Simulation summary

Q: What does PBEsol give for half-Heusler MgCuBi ((110) plane strained biaxially by +2.25%, remaining dimensions unchanged)?
A: The DOS within ~0.2 eV of E$_F$ is 0.211 states/eV per atom, the Fermi-surface average of v$_F$ is 7.551 10⁵ m/s, the strain energy E$_s$ is 9.288 meV/atom and the average in-plane normal stress (+ tensile, − compressive) is 2.980 GPa.

Task: estimate the PBEsol result for TiTaRu2 (space group P4/mmm).
Answer: atomic volume 15 Å^3/atom